First-principles data

Task: estimate the TASK result for an ordered Mg0.5Cd0.5S(11-20) slab (R3m, #160) (thickness t = 10.2 Å).
Answer: ionization potential (IP) 6.32 eV

Task: estimate the HLE16 result for a 2D sheet of MgMoF6 (C2/m, #12) (layer count 1).
Answer: electron affinity (EA) 8.98 eV

Task: estimate the GGA-PBEsol result for Pt2Sn5 (R-3m).
Answer: average DOS within approximately ±0.2 eV of the Fermi level 0.377 states/eV per atom

Q: What does DFT-LDA give for a barium disilicide(10-11) slab (P6/mmm, #191) (thickness t = 8.7 Å) (remark: doubtful: it includes the strain energy of another functional's geometry)?
A: The γ_surf is 0.59 J/m^2.